Calculations on Ba2MnSnO6 in Fm-3m with r2SCAN+U yield an average spin moment ms per Mn site including the moments it induces of 3 Bohr magnetons.
With r2SCAN, we obtain for SrNi2Rh3 in P6/mmm, hexagonal an average spin moment ms per Ni site including the moments it induces of 0.41 Bohr magnetons.